First-principles data

At the PBE level, TiRh2Al in P4/mmm shows a ΔHf of -0.9 eV atom⁻¹.